DFT results

Hg2Zn3S4Se (100) (No. 119), 5.9 Å thick film; HISS+SOC; valence band maximum below the vacuum level: 6.49 eV
TlF, (010) film, about 9 Å thick; r2SCAN; valence band maximum below the vacuum level: 5.73 eV
SiSe (No. 36), 2D sheet, 3-layer stack; rVV10; valence band maximum below the vacuum level: 4.83 eV
KAuBr3, (100) slab, around 11 Å in thickness, indices relative to the ordered structure's axes; MS0; valence band maximum below the vacuum level: 5.30 eV